Simulation summary

| Crystal | Symmetry | System | Theory | Remark | Result |
|---|---|---|---|---|---|
| bulk crystalline NiF$_2$ | P42/mnm | etch reaction NiF2(s) + C2H6(g) → NiF(C2H5)(g) + HF(g) | RPBE//r²SCAN+rVV10 | only r2SCAN+rVV10 has a lab check's verdict; another spin state is close in energy | energy of the overall reaction per atom removed 2.42 eV |
| an O vacancy in amorphous In-Zn oxide (In:Zn = 1:2) | - | 156-atom sample no. 5 | hybrid DFT (HSE06) | a learned potential made the glass; not checked against measurements; corrected for the glass's own relaxation | percolation threshold energy for long-range hopping above the most stable site, charge state +2 1.56 eV |
| InSb (F-43m) with Ca on 3.12% of the In sites (4.5×10²⁰ cm⁻³) | - | periodic array of neutral dopants, at the undoped r2SCAN+rVV10 lattice, no spin-orbit coupling | DFT (r2SCAN) | not checked against measurements | Fermi level depth below the valence band maximum (undoped host, rigid-band approximation, same hole concentration) 0.200 eV; N(E$_F$) of the undoped host with rigid bands at the same hole concentration 3.6e+21 per eV per cm³ |
| Co | Fm$\bar{3}$m | N_i–N_i defect pair, supercell of 108 sites, d(N–N) = 4.96 Å, no host neighbors in common, CN(N–Co) = 6 each | DFT (r2SCAN) | not checked against measurements; r2SCAN overstates cobalt's moment | E$_b$ (positive if bound) 0.040 eV |
| amorphous-phase Ga$_2$O$_3$ | - | Ga atom (neighbours O at 1.83, 1.84 and 1.92 Å; H at 1.60 Å; nearest metal Ga at 3.06 Å; 1.6 Å from the defect) at an O vacancy holding two H (charge +2; as one H on metal and a hydroxyl; the missing O was bonded to 3 Ga; nearest metals Ga at 1.9 Å, Ga at 2.3 Å, Ga at 2.5 Å, Ga at 2.7 Å and Ga at 2.9 Å) | DFT (r2SCAN) | such values missed their lab check; a learned potential made the glass; the sign means little, as η is near 1 | C_Q(⁷¹Ga) 22.5 MHz; EFG asymmetry parameter η 0.96 |
| reaction Ru(cymene)(chd)* → Ru(chd)* + cymene* on Ru(0001) precovered with 5.0 O per nm² | - | 1.59 nm² cell, chd: 1,3-cyclohexadiene, cymene: p-cymene | harmonic transition-state theory on optB88-vdW//rev-vdW-DF2 | the same calculation in rev-vdW-DF2 missed its lab check on clean surfaces' barriers; DFT didn't follow the whole path; may be too fast, as any rise to the separated fragments isn't counted | log10(k$_1$/s⁻¹), forward step, T = 200 °C 0.2; log10(k$_1$/s⁻¹), forward step, T = 300 °C 2.2; log10(k$_1$/s⁻¹), forward step, T = 400 °C 3.6 |
| InP | F$\bar{4}$3m | arsenic on the indium sublattice at the P-core 30° Shockley partial dislocation, Burgers vector 1/6⟨112⟩, line along ⟨110⟩, glide plane (111), core structure: glide set, with its core atoms paired along the line, one defect per 16.7 Å of line | HSE06 on r²SCAN geometries | not checked against measurements | lowest-formation-energy charge state in the dislocation core, E$_F$ at midgap 0.00 e; stable q (bulk site, E$_F$ − E$_V$ = E$_g$/2) 1 e; (+2/+1) transition level above the bulk valence band maximum for the defect in bulk material 0.63 eV; (+1/0) transition level above the bulk valence band maximum for the defect in bulk material 0.91 eV |
| polar orthorhombic (Pca21) HfO$_2$ with Er on 6.25% of the cation sites and compensating vacancies on 1.56% of the O sites | - | coherent with the (111) plane of the polar phase at -2% biaxial strain, in its own most stable orientation, one SQS supercell (Hf$_{30}$Er$_2$O$_{63}$) | r²SCAN+rVV10 | not checked against measurements | energy difference from the polar Pca2_1 film, E − E$_{film}$(Pca2_1) -0.6 meV per formula unit |
| HfO$_2$ | Pca2$_1$ | H$_\text{i}$-Sr$_\text{Hf}$, charge -3, C1 symmetry, local vibrational mode: the 2nd highest of 3 | RPBE at r²SCAN's lattice | - | harmonic wavenumber 1282 cm-1 |
| amorphous phase of In-Ga-Zn-O with 2:1:3 cation stoichiometry | - | O atom (bonded to 2 In, 1 Ga and 1 Zn; 3.65 Å from the defect) at interstitial H (charge +1; as a hydroxyl; nearest metals In at 2.5 Å, In at 2.7 Å, In at 2.8 Å, Zn at 2.9 Å and Zn at 3.1 Å) | DFT (r2SCAN) | such values missed their lab check; a learned potential made the glass | ¹⁷O C_Q 1.35 MHz; EFG asymmetry parameter η 0.25 |
| interstitial O near the interface of Al2SiO5 on GaN(0001) | - | 0.0 Å into the amorphous Al2SiO5 from interface 2, the N face, (000-1), of GaN against Al2SiO5, bonded to 1 Al + 3 Ga at charge +2, bonded to 1 Ga + 2 Si at charge -2 | hybrid DFT (HSE06) | one site in one model; a metastable level; includes a wider rearrangement of the stack; the defect moves or rebonds away from this site; its depth differs with its charge; this method missed its lab check | (+2/+1) charge transition level above the VBM of GaN 2.81 eV; E$_{CBM}$(GaN) − ε(+2/+1) 0.40 eV; defect level (+2/+1) above E$_V$ of a-Al$_2$SiO$_5$ 3.76 eV; E$_{CBM}$(a-Al$_2$SiO$_5$) − ε(+2/+1) 1.96 eV |
| orthorhombic Hf$_{0.5}$Zr$_{0.5}$O$_2$ capacitor with W(001) electrodes and 6.0 excess oxygen atoms per nm² | - | Zr atom (bonded to 6 O at 2.04 to 2.25 Å; 3.4 Å from the defect's centre; 3.1 Å into the orthorhombic Hf0.5Zr0.5O2 from the electrode's outer plane that the polarization points towards) at C on O's site (in the electrode's outer plane that the polarization points towards) in a stack | r²SCAN ΔSCF | atoms' shifts narrowly missed their lab check; one small model of the interface; the stack has a lower, rebuilt form; atoms move off their sites; a final state screened by an electron from the metal, up to 1 eV under the poorly screened one; the oxide's binding energies are probably too high | Fermi-referenced Zr 3d binding energy of the solid minus the vacuum-referenced value for ZrF$_4$ gas -9.25 eV |
| TiTaN$_2$ | I4$_1$/amd | Sn$_\text{i}$ migration, chemically ordered alloy | optB86b-vdW on r²SCAN geometries | not checked against measurements | diffusion barrier along [100] 1.61 eV; migration energy for three-dimensional diffusion 1.77 eV; dissolution energy of Sn at the rate-limiting saddle point (reference: bulk tin) 14.55 eV; true interstitial energy above the ground-state configuration on a host lattice site 0.37 eV; interstitial migration energy E$_m$ along a path that never takes a substitutional site 1.84 eV |
| solid Fe(C9H10BN6)2 (C9H10BN6 has SMILES c1cnn([BH-](n2cccn2)n2cccn2)c1) | - | P42/ncm molecular crystal with 4 formula units in the primitive unit cell | r²SCAN+rVV10//rev-vdW-DF2 | the same calculation in rev-vdW-DF2 missed its lab check on differences between like compounds; melting and decomposition are ignored | log10 vapour pressure (Pa) at 25 °C -9.5; log10 vapour pressure (Pa) at 175 °C -0.9; log10 vapour pressure (Pa) at 225 °C 0.8; log10 vapour pressure (Pa) at 275 °C 2.2; solid–vapour equilibrium temperature at 1 Torr 546 K |
| Si-H bond scission in Si(OSiH$_3$)(SiH$_3$)$_2$-H by OH⁻ with N(CH$_3$)$_4$⁺ in aqueous solution (model of silicon's native oxide) | - | 3 additional explicit water molecules, 1 M preassociated etchant, associative pathway | ωB97M-V/SMD//B3LYP-D4 | this method missed its lab check; the change with temperature is unreliable; rough, as its top isn't a saddle | activation free energy at 80 °C (largest rise from the reactants or any earlier minimum) 44.9 kJ/mol; log10 of the Eyring rate constant per bond (s⁻¹) at 80 °C and 1 M preassociated etchant 6.2 |
| 4H-SiC (11$\bar{2}$0) surface with the remaining sites H-covered | - | reaction H(g) + CH3* → CH4(g) (abstraction by a radical) at a surface Si atom, with an H-terminated C neighbour, 1.07 nm² supercell | r²SCAN+rVV10 | - | change in activation energy on including ZPE, with the adsorbed state as the initial state 0.06 eV; ΔE$_{ZPE}$ of the TS with respect to the separated reactants 0.07 eV; zero-point energy correction to the adsorption energy before reaction 0.01 eV |